Simulation summary

At the r²SCAN level, a Zn atom (bonded to 4 O; 3.05 Å from the defect) at an O vacancy holding one H (charge -1; as H on metal; the missing O was bonded to 2 In and 1 Zn; nearest metals In at 2.0 Å, In at 2.1 Å, Zn at 2.4 Å, Ga at 2.8 Å and Ga at 2.9 Å) in amorphous-phase InGaZnO₄ (remark: not checked against measurements; a learned potential made the glass; metals trap two of the electrons, and in HSE06 such forms are almost never as stable as charge +1; without the cell's charged background, about 0.2 eV higher per unit of positive charge; with the core hole its sign may differ) shows an initial-state Zn 1s core-level shift (CLS) from the mean Zn binding energy in the defect-free film of 0.10 eV and a change in the atom's initial-state Zn 1s binding energy on introducing the defect of 0.07 eV. At the r²SCAN-D4/SMD//B3LYP-D4 level, the aqueous reaction H3PO4 + SiCl(SiH3)3 → HCl + Si(SiH3)3(OP(O)(OH)2) (undissociated molecules at 1 mol/L in pure water, no explicit solvent) (remark: checked against only a few measurements) shows a free-energy change ΔG from reactants to products at 25 °C of 24.6 kJ/mol. According to r²SCAN+rVV10, the etch step (*O)SiF3 + CF2(g) → SiF3-CF2-*O (CF2 inserting into the Si-O back bond; once the site has reacted with 2 HF) on α-cristobalite SiO₂(101) surface with a coverage of 4.9 F/nm² (1.63 nm² cell) (remark: so low a frequency is only rough) has a lower bound on the imaginary frequency of the transition state of 147 1/cm. At the GGA-PBEsol level, Ca-substituted perovskite BaTiO₃ (3 Ca on Ba sites per 8 formula units) (one quasi-random cell, stress-free, space group Pmm2, pseudocubic axes a ≤ b ≤ c) (remark: not checked against measurements) shows a lattice parameter a of 3.895 Å, a b lattice parameter of 3.896 Å, a c-axis lattice constant of 4.056 Å and a volume per formula unit of 61.55 Å3. According to PBEsol ΔSCF on r²SCAN geometries, a P(Hf) center in baddeleyite-type HfO₂ (charge +1, atom: O with 1 P at 1.56 Å and 2 Hf at 2.26 to 2.27 Å, 1.6 Å from the defect) (remark: such values missed their lab check) has an O 1s core-level shift relative to the same site in the perfect crystal of 2.10 eV and an O 1s core-level binding energy shift relative to the average over O sites in the perfect crystal of 1.86 eV. According to GGA-PBEsol, layered hexagonal (held flat) GaN with Ca on 8.33% of the cation sites and Ta on 4.17% of the cation sites (stress-free, one quasi-random Ga42Ca4Ta2N48 cell) (remark: not checked against measurements) has a total energy relative to the wurtzite structure of 351.9 meV per formula unit. At the HSE06 level, missing In atom with 3 H atoms added, near the boundary of amorphous HfO₂ on amorphous In₃GaZn₂O₈ (3.2 Å into the amorphous In3GaZn2O8 from interface 1) (remark: one site in one model; not checked against measurements) shows a binding energy, positive = bound, referenced to 3 separate H interstitial atoms 6.3 Å into the amorphous In₃GaZn₂O₈, at E_F = E_mid(a-In₃GaZn₂O₈) of 1.31 eV and an energy gained by binding 3 separate interstitial H atoms from 6.3 Å into a-In₃GaZn₂O₈ (positive if bound), E_F at the bottom of the a-In₃GaZn₂O₈ conduction band of 2.52 eV. According to r²SCAN on r²SCAN+rVV10 geometries, an F atom (bonded to Ti of the surface) of reacted octafluorocyclobutane (split into F (on Ti), C4F5 (on Ti) and 2 × F (on Si and Ti)) on bare C54-phase TiSi₂(001) (coverage 0.64 per nm²) (remark: the thin slab distorts; the surface is metastable, as it has a lower form; other products may be lower) has a ground-state Bader charge of F of -0.66 e, a F Bader charge (core-hole state, incl. hole charge) of 0.00 e and a Bader electrons gained by the adsorbate upon core-hole creation (overestimates the charge transfer) of 0.39. According to LAK on r²SCAN geometries, an O atom (bonded to 3 Ga; 3.57 Å from the defect) at an O vacancy holding one H (charge -1; as H on metal; the missing O was bonded to 3 Ga; nearest metals Ga at 1.1 Å, Ga at 1.6 Å, Ga at 2.5 Å, Ga at 3.1 Å and Ga at 3.4 Å) in amorphous Ga2O3 (remark: such values missed their lab check; a learned potential made the glass; metals trap two of the electrons, and in HSE06 such forms are almost never as stable as charge +1) has a ¹⁷O quadrupolar coupling constant C_Q of 5.73 MHz. According to LAK on r²SCAN geometries, a Ga atom (bonded to 4 O; 3.57 Å from the defect) at interstitial H (charge +1; as a hydroxyl; nearest metals Zn at 2.4 Å, Ga at 2.5 Å, Zn at 2.6 Å, Zn at 2.8 Å and Zn at 2.9 Å) in amorphous In-Ga-Zn oxide (In:Ga:Zn = 1:3:6) (remark: such values missed their lab check; a learned potential made the glass) has a C_Q(⁷¹Ga) of 19.4 MHz. According to optB88-vdW//rev-vdW-DF2, the reaction Rh(CH2CHCH2)3(g) + 9/2 N2H4(g) → Rh(s) + 6 HCN(g) + 15/2 H2(g) + 3/2 N2(g) + 3 CH4(g) (remark: this method missed its lab check, putting depositions too far uphill) has an electronic energy of reaction of 2.06 eV, a reaction Gibbs energy at 200 °C with all gaseous species at partial pressures of 1 bar of -8.47 eV, a reaction Gibbs energy at 300 °C with all gaseous species at partial pressures of 1 bar of -10.19 eV and a reaction Gibbs energy at 400 °C with all gaseous species at partial pressures of 1 bar of -11.93 eV. According to scalar-relativistic r²SCAN, an isolated pair of neutral Y and W atoms (lowest electronic state found) has a HOMO eigenvalue at an interatomic distance of 1.4 Å of -3.70 eV, a HOMO eigenvalue at an interatomic distance of 1.5 Å of -3.13 eV, a HOMO eigenvalue at an interatomic distance of 1.6 Å of -2.75 eV, a HOMO eigenvalue at an interatomic distance of 1.8 Å of -3.42 eV, a HOMO eigenvalue at an interatomic distance of 2 Å of -3.66 eV and a HOMO eigenvalue at an interatomic distance of 2.2 Å of -3.54 eV. According to rev-vdW-DF2, Al(C₂H₅)₂F* on Al-terminated RuAl(100) has a change in zero-point energy upon adsorption of 0.01 eV, a q_ads (Bader) of -0.43 e, a Δφ on adsorption at 1.07 nm² per adsorbate of 0.12 eV and a largest harmonic frequency of the adsorbed species of 2993 1/cm. According to r²SCAN, interstitial O at the (112)[1-10] symmetric tilt grain boundary in θ-CuAl2 (one solute atom per 0.83 nm²) (remark: not checked against measurements) has a segregation energy at the most stable site, relative to an interstitial site in bulk CuAl₂ (negative = favourable) of -0.20 eV. According to RPBE//r²SCAN+rVV10, the removal of one surface atom as H2O(g) on HF-adsorbed MgO(100) (surface density 5.7 HF nm⁻², no preadsorbed species) (1.41 nm² cell) (remark: not checked against measurements; a rebuilt layer, which a real surface needn't reach; an upper bound) has an energy cost of removal at the easiest site found, with any ligands abstracted from the surface of 2.78 eV. At the a collision-limit estimate on CCSD(T)//PBE0-D3(BJ) level, the gas-phase reaction Zr(NH2)(OMe)3 → Zr(NH2)(OMe)2 + OMe (remark: not checked against measurements) shows an upper-bound log10 k(p→∞) at 200 °C, with k in s⁻¹ of -32.9, an upper-bound log10 k(p→∞) at 300 °C, with k in s⁻¹ of -23.8 and an upper-bound log10 k(p→∞) at 400 °C, with k in s⁻¹ of -17.3.